[PBEsol, at 300 K with vibrations] Sc3BiAs (Pnma): volume at 300 K with vibrations by PBEsol = 22.61 Å³ per atom